Simulation summary

ThMgSbN (space group P4/nmm) was studied in r2SCAN, where its total magnetic moment per atom equals 0.00 μ_B/atom.
Within r2SCAN, hafnium tungsten rhenium nitride (HfWRe2N6) (space group Amm2, orthorhombic) (temperature: 300) (remark: without scattering by electrons) is found to have a lattice contribution to the thermal conductivity at 300 K, maximized over direction (Boltzmann equation, r2SCAN functional) of 60.31 W m-1 K-1, an isotopically pure average lattice thermal conductivity at 300 K (r2SCAN, BTE) of 50.27 W m-1 K-1, an a-axis lattice thermal conductivity at 300 K (r2SCAN, phonon BTE) of 23.34 W m-1 K-1, a phonon thermal conductivity along b at 300 K from r²SCAN Boltzmann transport calculations of 60.31 W m-1 K-1 and a lattice thermal conductivity along the c axis at 300 K (BTE, r2SCAN) of 59.48 W m-1 K-1.
K4SnSi7As12 (space group C2/c, monoclinic) was studied in r2SCAN, where its formation enthalpy equals -0.35 eV/atom.
AuAsI (space group P-1) was studied in r2SCAN+rVV10, where its total magnetic moment per atom equals 0.00 μ_B/atom.
the Ba-Pd-Au compound BaPd3Au2 (space group P6/mmm, hexagonal) was studied in r2SCAN, where its formation enthalpy equals -0.53 eV/atom.
BiCoO(PO4) (space group P21/c, monoclinic) was studied in HSE06, on the structure from r2SCAN+U, of the electrons alone, at long wavelengths, where its linear birefringence equals 0.058 and its refractive index (RI) equals 1.921.
Within HSE06, silver scandium iridium oxide (Ag2ScIrO4) (space group P-31m, trigonal) is found to have a calculated band gap of 2.03 eV.
cesium tantalum telluride (Cs3TaTe4) (space group Pnma, orthorhombic) (treated as non-magnetic) was studied in r2SCAN+rVV10, where its formation enthalpy equals -1.04 eV/atom.
Within r2SCAN+D4, tungsten sulfoselenide (WSeS) (space group P-3m1, trigonal) is found to have a bulk modulus B of 51 GPa.
Cu2HgSiTe2S2 (space group C2, monoclinic) was studied in r2SCAN, where its formation enthalpy equals -0.29 eV/atom.
Within PBEsol, the (10-17) surface plane of Sr-Pt-Al compound SrPt2Al (space group R-3m, rhombohedral) is found to have a WF of 3.26 eV.
Within r2SCAN's bands fitted to HSE06's (with spin-orbit coupling), calcium rhenium silver hydride (Ca2ReAgH6) (space group Fm-3m, cubic) (temperature: 600, bands: hse06, doping: 21) is found to have a band gap Eg used in the calculation (HSE06 including spin–orbit interaction, overlap counted as negative) of 1.78 eV.